Computed values

CsBaBr3 (space group R-3c) by HSE -> formation energy from the elements -2.3 eV per atom
MgGaPO (space group Pca21) by MACE-MPA-0 (machine-learned potential) -> formation energy from the elements -1.4 eV per atom
PbCd3SeTe3 (space group Pmm2) by LDA -> formation energy from the elements -0.3 eV per atom
Ni3SbSn2 (space group P6/mmm) by HSE (remark: doubtful: it includes the strain energy of another functional's geometry) -> formation energy from the elements -0.2 eV per atom
Y3AuCu2 (space group P4/mmm) by HSE -> formation energy from the elements -0.5 eV per atom
LiAuAl2S4 (space group I-4) by r2SCAN+D3(BJ) -> formation energy from the elements -1.2 eV per atom
InAlGa2O6 (space group Cm) by rMS-RPBEl -> formation energy from the elements -1.9 eV per atom
Cr6PdPtN2 (space group Fm-3m) by GGA-PBEsol -> formation energy from the elements -0.3 eV per atom